DFT results

r²SCAN predicts that Sr3Ir (space group Cmcm, No. 63) has a spin polarisation of the current, negative for the minority spin of 0.00 %, a lowest plasma frequency of any direction of 2.17 eV, a highest plasma frequency of any direction of 3.07 eV, a resistivity times mean free path of 28.6 10⁻¹⁶ Ω m², a resistivity times mean free path, along the best axis of 21.1 10⁻¹⁶ Ω m² and a resistivity times mean free path, along the worst axis of 41.2 10⁻¹⁶ Ω m².
r²SCAN predicts that BSb (space group F-43m, No. 216) (temperature: 300, carriers: electrons, doping: 19) has a longitudinal modulus, as AMSET was given it of 227 GPa.
HSE06+D3 gives Sb2TeSe2 (space group R-3m, No. 166) an electronic permittivity of 31.81, a lowest optical vibration at Γ of 54 cm⁻¹ and a highest vibration at Γ, with the longitudinal shift of 208 cm⁻¹.
r²SCAN gives Lu2PtB3C3Bi (space group R3) an energy of formation of -0.5 eV per atom.